With PBEsol, we obtain for orthorhombic Cs4Ca2Cl4IBr3 (Amm2, orthorhombic) (under uniaxial strain of +1% in the [010] direction, other dimensions fixed) a ΔE vs. the undeformed cell of 0.316 meV atom⁻¹ and a stress along the uniaxial loading direction (positive for tension) of 0.342 GPa.
With PBEsol, we obtain for orthorhombic Mg2Cd2ZnSe5 (Imm2, orthorhombic) a VRH shear modulus G of 16.85 GPa, an isotropic Young's modulus in the Voigt–Reuss–Hill (VRH) scheme of 45.67 GPa, a Voigt-Reuss-Hill Poisson ratio ν_VRH of 0.355, a polycrystalline longitudinal elastic wave velocity vl of 4.014 km/s and a transverse sound velocity vt of the polycrystalline aggregate of 1.902 km/s.
With HSE06, we obtain for SnMoSSe3 (Pm) (remark: doubtful: it includes the strain energy of another functional's geometry) an E_form of -0.33 eV atom⁻¹.
With PBEsol, we obtain for trigonal K3Cl2Br (P-3m1, trigonal) a min. optical phonon freq. at Γ (imag. as negative) of 64.25 1/cm, a relative permittivity εr (electronic contribution, averaged over directions) of 2.470, a static refractive index n(0) averaged over directions of 1.571 and a ne − no of -0.003.